Calculated properties

- monoclinic HfO2, Fe(Hf) defect, q = -1, spin state 2S = 5: HSE06 smallest eigenvalue of the on-site force-constant matrix of Fe 10.9 eV/Å², middle eigenvalue of the on-site force-constant matrix of Fe 12.7 eV/Å², largest eigenvalue of the on-site force-constant matrix of Fe 13.6 eV/Å²
- Ru(hcp)(0001) / a-TaN, about 15 Å, melt-quenched / Ru(hcp)(0001), averaged over 3 small configurations, listed bottom upward, close-packed rows parallel: r²SCAN (remark: this method missed its lab check; a learned potential made the glass) unrelaxed work of separation at the weakest rigid cut 4.40 J/m2, relaxed work of separation at the weakest rigid cut 2.16 J/m2
- zinc-blende GaAs (F-43m), Nb on Ga's site, neutral, 2 unpaired electrons, 1e20 defects/cm³: PBEsol (partly with r2SCAN force constants) + T-matrix and Boltzmann transport (remark: the same calculation in r2SCAN missed its lab check; leaves out scattering by the defect's spin or reorientation; from a small supercell, whose images affect the defect strongly) lattice thermal conductivity κL at 200 K 36.4 W/m·K, lattice thermal conductivity κL at 400 K 19.2 W/m·K, lattice thermal conductivity κL at 600 K 12.9 W/m·K
- Ta-doped β-Ga2O3 (C2/m, 4.17% of Ga sites substituted, 1.6×10²¹ cm⁻³), periodic supercell, dopant charge state q = 0, site next to 6 O, undoped r2SCAN cell parameters, SOC not included: LAK on r2SCAN geometries (remark: not checked against measurements) host-core-aligned shift of the valence band maximum (VBM) with doping -0.078 eV, spectral weight retained by the valence band edge 94 %, proportion of the VBM wavefunction residing on Ta 0.0 %, energy of the minority-spin valence band edge relative to the majority-spin edge 0.001 eV, CBM shift upon doping, with host-core alignment -0.022 eV, spectral weight retained by the conduction band edge 56 %